DFT results

ordered MgS<sub>0.125</sub>Se<sub>0.875</sub> (space group P3m1), biaxial ε<sub>∥</sub> = -1.5%, (0001) plane
functional: PBEsol
mean electron mass: 0.20 m_e

Pb<sub>2</sub>BiNbO<sub>6</sub> (space group C2/m)
functional: mBJ
mean electron mass: 0.65 m_e

C<sub>3</sub>IN (space group P2<sub>1</sub>/m), at 3 GPa
functional: LDA
mean electron mass: 0.71 m_e

CI<sub>2</sub>Se<sub>4</sub> (space group Pna2<sub>1</sub>), at 4 GPa
functional: LDA
mean electron mass: 0.32 m_e

Li<sub>2</sub>O (space group Pnma), biaxial ε<sub>∥</sub> = +3%, (100) plane
functional: AM05
mean electron mass: 0.73 m_e

C<sub>6</sub>H<sub>4</sub>BBrO<sub>2</sub> (space group C2/c), biaxial ε<sub>∥</sub> = -2.25%, (001) plane
functional: HSE06+D3
mean electron mass: 1.39 m_e

MgCd2Te3 (space group C2), +4.5% shear strain between [100] and [010]
functional: optB88-vdW
mean electron mass: 0.08 m_e

AgAu<sub>3</sub>In<sub>4</sub>O<sub>8</sub> (space group Imm2)
functional: r2SCAN
remark: doubtful: the gap is so narrow that the bands may be inverted
mean electron mass: 0.44 m_e

Cs<sub>2</sub>In<sub>3</sub>I<sub>2</sub>Br<sub>3</sub> (space group C2/m)
functional: LDA
mean electron mass: 0.72 m_e

C12H4N2O2 (space group P-1)
functional: SG4
remark: doubtful: the gap is so narrow that the bands may be inverted
mean electron mass: 2.13 m_e

Au<sub>2</sub>SiSe<sub>2</sub>S (space group Cmc2<sub>1</sub>)
functional: vdW-DF2
remark: doubtful
mean electron mass: 0.53 m_e

MgIn<sub>2</sub>HfO<sub>6</sub> (space group R-3), uniaxially strained by -0.5% along [1-100]
functional: HSE06
mean electron mass: 0.35 m_e

ThTlLiSe<sub>3</sub> (space group Cmcm)
functional: PBEsol
mean electron mass: 0.59 m_e

B8 MgTe, uniaxially strained by -1% along [11-20]
functional: HSE06
mean electron mass: 0.27 m_e

Ga4Al3N7 (space group R3m)
functional: PBEsol
mean electron mass: 0.34 m_e

Cs<sub>2</sub>PdS<sub>2</sub> (space group Cmc2<sub>1</sub>)
functional: r2SCAN
mean electron mass: 1.03 m_e

KCN (space group R3m)
functional: r2SCAN
mean electron mass: 0.93 m_e

BaSr3O3 (space group Imm2), +0.5% biaxial strain in the (001) plane
functional: r2SCAN
mean electron mass: 0.33 m_e

GaBr<sub>2</sub>I (space group C2/m), lattice fixed to that of ScBr<sub>2</sub>I
functional: r2SCAN
mean electron mass: 0.45 m_e

Cs<sub>5</sub>AuO<sub>2</sub>Se (space group P4/mmm)
functional: LDA
mean electron mass: 0.90 m_e

ZrS<sub>2</sub> (space group P6<sub>3</sub>mc), biaxial ε<sub>∥</sub> = -0.5%, (0001) plane
functional: HSE06+D3
remark: doubtful: differences from other cells or methods may come from unequal k-meshes, smearings or other settings
mean electron mass: 0.70 m_e

C28H24N2O4S4 (space group P-1), at 1 GPa
functional: PBEsol+D3(BJ)
mean electron mass: 1.96 m_e

KLiMnO<sub>2</sub> (space group C2/m), moments aligned ferromagnetically
functional: r2SCAN
mean electron mass: 0.44 m_e

C<sub>3</sub>H<sub>9</sub>ClSi (space group P2<sub>1</sub>/m)
functional: LDA
mean electron mass: 0.55 m_e

F (space group Fmmm), at 2 GPa
functional: rev-vdW-DF2
mean electron mass: 1.29 m_e

AlSiO<sub>3</sub> (space group P-31m), biaxial ε<sub>∥</sub> = +1.5%, (0001) plane
functional: HSE06
mean electron mass: 1.02 m_e

RbAgHgS<sub>2</sub> (space group I-4m2)
functional: PBEsol
remark: doubtful: the gap is so narrow that the bands may be inverted
mean electron mass: 0.10 m_e

Cs<sub>2</sub>TaSBr<sub>5</sub> (space group I4mm)
functional: PBEsol
remark: doubtful
mean electron mass: 1.19 m_e

alpha-quartz SiO2 (space group P3221), +4.5% shear strain between [0001] and [11-20]
functional: MVS
remark: doubtful: the differences between the cells may be largely numerical noise or rounding
mean electron mass: 0.52 m_e
expt.: SiO2 (amorphous): electron mass = 0.5 m_e (film, tunnelling effective mass, thermally grown thin oxide, Fowler-Nordheim tunnelling)

CsNa<sub>2</sub>TaSe<sub>3</sub>O (space group Cm)
functional: r2SCAN
mean electron mass: 1.53 m_e

C<sub>2</sub>H<sub>7</sub>N<sub>3</sub>S<sub>2</sub> (space group P-1), at 1 GPa
functional: r2SCAN+D3(BJ)
mean electron mass: 1.53 m_e

MgLa2HfO6 (space group R3)
functional: PBEsol
mean electron mass: 2.20 m_e